Computed values

corundum (alumina), N at the O position, total magnetic moment 1 μB for q = +4 and 0 μB for q = +3
functional: HISS
remark: it has rearranged away from the named sites; the same atoms are lower as another defect; an unsure charge correction; such barriers missed their lab check, and real ones can be far lower
classical activation energy for hole capture at charge +3, from the CC diagram: 0.17 eV
Marcus barrier for hole capture in charge state +3: 0.17 eV

4H-silicon carbide, As at the Si position adjacent to B at the C position, on the quasi-cubic site of C and the quasi-cubic site of Si, net spin 1 μB at charge +1 and 0 μB at charge 0
functional: DFT-HSE06
remark: the carrier changes its orbital on the way; such barriers missed their lab check, and real ones can be far lower
classical activation energy for hole capture at charge 0, from the CC diagram: 0.04 eV
Marcus barrier for hole capture in charge state 0: 0.04 eV

zinc blende SiGe, Ir at the Si position, ordered-alloy cell, N↑ − N↓ equivalent to 1 μB with defect charge 0 and 0 μB with defect charge -1
functional: HISS
remark: the same atoms are lower as another defect; the spin is unsure; from an extrapolated curve; such barriers missed their lab check, and real ones can be far lower
classical activation energy for electron capture at charge 0, from the CC diagram: 0.04 eV
classical activation energy for hole capture at charge -1, from the CC diagram: 0.89 eV

α-quartz germanium dioxide, Y at the Ge position, total magnetic moment 2 μB for q = +1 and 1 μB for q = 0
functional: DD-r2SCAN
remark: it has rearranged away from the named sites; the same atoms are lower as another defect; the spin is unsure; a real capture probably passes through an excited state; one vibration describes it poorly; from an extrapolated curve; such barriers missed their lab check, and real ones can be far lower
classical activation energy for hole capture at charge 0, from the CC diagram: 0.34 eV

rutile TiO2 [P42/mnm], Os on Ti's site, net spin 2 μB at charge +2 and 3 μB at charge +1
functional: DFT-HSE06
remark: depends on the cell's size; the host also self-traps holes; from an extrapolated curve; such barriers missed their lab check, and real ones can be far lower
classical activation energy for hole capture at charge +1, from the CC diagram: 0.10 eV

monoclinic zirconia [#14], As at the Zr position, total magnetic moment 1 μB for q = -2 and 0 μB for q = -3
functional: DFT-HSE06
remark: one charge is never the lowest (negative U); the same atoms are lower as another defect; such barriers missed their lab check, and real ones can be far lower
classical activation energy for electron capture at charge -2, from the CC diagram: 0.12 eV
Marcus barrier for conduction-band electron capture by the -2 charge state: 0.10 eV

hexagonal La2O3 [P-3m1], Ti on La's site, net spin 1 μB at charge 0 and 0 μB at charge -1, in a metastable form at charge 0
functional: DD-r2SCAN
remark: the spin is unsure; a lower electronic state was found; one vibration describes it poorly; such barriers missed their lab check, and real ones can be far lower
classical activation energy for electron capture at charge 0, from the CC diagram: 0.13 eV
Marcus barrier for conduction-band electron capture by the 0 charge state: 0.04 eV

HZO [#7], Fe at the Hf position, total magnetic moment 5 μB for q = -1 and 4 μB for q = -2
functional: DD-r2SCAN
remark: from an extrapolated curve; such barriers missed their lab check, and real ones can be far lower
classical activation energy for electron capture at charge -1, from the CC diagram: 0.57 eV

β-silicon nitride [#176], C at the Si position adjacent to Ti at the Si position, total magnetic moment 0 μB for q = 0 and 1 μB for q = -1, metastable configuration at q = -1
functional: DFT-HSE06
remark: such barriers missed their lab check, and real ones can be far lower
classical activation energy for electron capture at charge 0, from the CC diagram: 0.85 eV
Marcus barrier for conduction-band electron capture by the 0 charge state: 0.73 eV
Marcus barrier for hole capture in charge state -1: 2.46 eV

diamond cubic silicon, Au on a lattice site adjacent to Ga on a lattice site, total magnetic moment 1 μB for q = -1 and 0 μB for q = -2
functional: HISS
remark: from an extrapolated curve; such barriers missed their lab check, and real ones can be far lower
classical activation energy for hole capture at charge -2, from the CC diagram: 2.22 eV

wurtzite aluminum nitride, Hf at the Al position adjacent to a missing N atom, total magnetic moment 2 μB for q = 0 and 1 μB for q = -1
functional: DD-r2SCAN
remark: from an extrapolated curve; such barriers missed their lab check, and real ones can be far lower
classical activation energy for electron capture at charge 0, from the CC diagram: 0.43 eV

tetragonal SrTiO3 [I4/mcm], Mo on Ti's site, net spin 2 μB at charge 0 and 3 μB at charge -1
functional: HISS
remark: the carrier changes its orbital on the way; depends on the cell's size; may include a distortion of the host itself; from an extrapolated curve; such barriers missed their lab check, and real ones can be far lower
classical activation energy for hole capture at charge -1, from the CC diagram: 1.72 eV

monoclinic HfO2 [P21/c], Nb on Hf's site next to interstitial H, net spin 1 μB at charge +1 and 0 μB at charge 0, in a metastable form at charge +1
functional: DFT-HSE06
remark: a lower electronic state was found; one vibration describes it poorly; the host also self-traps holes; such barriers missed their lab check, and real ones can be far lower
classical activation energy for hole capture at charge 0, from the CC diagram: 0.21 eV
Marcus barrier for hole capture in charge state 0: 0.08 eV

wurtzite gallium nitride [#186], As at the N position adjacent to a missing N atom, total magnetic moment 0 μB for q = +1 and 1 μB for q = 0, metastable configuration at q = +1
functional: DD-r2SCAN
remark: from an extrapolated curve; such barriers missed their lab check, and real ones can be far lower
classical activation energy for electron capture at charge +1, from the CC diagram: 0.00 eV

C-type yttrium oxide, missing Y atom, 6-fold O-coordinated Y site, mean distance 2.28 Å, total magnetic moment 3 μB for q = +2 and 2 μB for q = +1
functional: HISS
remark: the spin is unsure; the host also self-traps holes; such barriers missed their lab check, and real ones can be far lower
classical activation energy for hole capture at charge +1, from the CC diagram: 0.00 eV
Marcus barrier for hole capture in charge state +1: 0.00 eV

beta-gallium oxide [#12], C at the O position adjacent to interstitial H, 3-coordinate O site, mean O–Ga bond length 1.91 Å, spin-only moments 0 μB (charge +3) and 1 μB (charge +2), charge +3 in a higher-lying local minimum
functional: HISS
remark: it has rearranged away from the named sites; one charge is never the lowest (negative U); the host also self-traps holes; such barriers missed their lab check, and real ones can be far lower
classical activation energy for hole capture at charge +2, from the CC diagram: 0.11 eV
Marcus barrier for hole capture in charge state +2: 0.12 eV

rutile tin dioxide [#136], C at the O position, total magnetic moment 0 μB for q = +6 and 1 μB for q = +5
functional: DFT-HSE06
remark: it has rearranged away from the named sites; the same atoms are lower as another defect; one charge is never the lowest (negative U); an unsure charge correction; such barriers missed their lab check, and real ones can be far lower
classical activation energy for hole capture at charge +5, from the CC diagram: 0.05 eV

alpha-quartz silica, S at the O position adjacent to interstitial H, total magnetic moment 1 μB for q = 0 and 0 μB for q = -1, metastable configuration at q = 0
functional: DFT-r2SCAN
remark: one charge is never the lowest (negative U); such barriers missed their lab check, and real ones can be far lower
classical activation energy for electron capture at charge 0, from the CC diagram: 1.88 eV
Marcus barrier for conduction-band electron capture by the 0 charge state: 0.83 eV
Marcus barrier for hole capture in charge state -1: 0.69 eV

bixbyite indium oxide [#206], As at the O position, total magnetic moment 1 μB for q = +2 and 0 μB for q = +1
functional: DFT-r2SCAN
remark: it has rearranged away from the named sites; one charge is never the lowest (negative U); the host also self-traps holes; such barriers missed their lab check, and real ones can be far lower
classical activation energy for hole capture at charge +1, from the CC diagram: 0.02 eV
Marcus barrier for hole capture in charge state +1: 0.01 eV

3C-gallium phosphide, Ga self-interstitial, total magnetic moment 0 μB for q = +3 and 1 μB for q = +2
functional: DFT-HSE06
remark: such barriers missed their lab check, and real ones can be far lower
classical activation energy for hole capture at charge +2, from the CC diagram: 0.03 eV
Marcus barrier for hole capture in charge state +2: 0.03 eV

zinc-blende GaAs [F-43m], As on Ga's site next to interstitial H, net spin 0 μB at charge +1 and 1 μB at charge 0, in a metastable form at charge +1
functional: DFT-HSE06
remark: one charge is never the lowest (negative U); such barriers missed their lab check, and real ones can be far lower
classical activation energy for electron capture at charge +1, from the CC diagram: 0.58 eV
Marcus barrier for conduction-band electron capture by the +1 charge state: 0.64 eV
classical activation energy for hole capture at charge 0, from the CC diagram: 0.73 eV
Marcus barrier for hole capture in charge state 0: 0.54 eV

cubic magnesium oxide [#225], Cd at the Mg position, total magnetic moment 1 μB for q = +1 and 0 μB for q = 0
functional: HISS
remark: such barriers missed their lab check, and real ones can be far lower
classical activation energy for hole capture at charge 0, from the CC diagram: 0.04 eV
Marcus barrier for hole capture in charge state 0: 0.04 eV

zinc blende boron arsenide, interstitial H, total magnetic moment 1 μB for q = 0 and 0 μB for q = -1, metastable configuration at q = 0
functional: DFT-HSE06
remark: from an extrapolated curve; such barriers missed their lab check, and real ones can be far lower
classical activation energy for electron capture at charge 0, from the CC diagram: 0.88 eV